DFT results

When the intermediate in the aqueous cleavage of the Si-Si bond of Si(SiH3)2F-SiH3 (a cluster model of silicon) by HF (3 further explicit waters, etchant at 1 mol/L, associative path; at this point: adduct) is calculated with B3LYP-D4/C-PCM, the Si(central)–Si(leaving) bond length is 2.343 Å.

We ran rev-vdW-DF2 on SiH2 adsorbed on bare Mo(110) (coverage 0.89 per nm², intact) (remark: the same calculation in r2SCAN+rVV10 missed its lab check; at best metastable, as a reacted form is lower in r2SCAN+rVV10) and found that its binding energy to the surface (negative if bound) is -4.35 eV.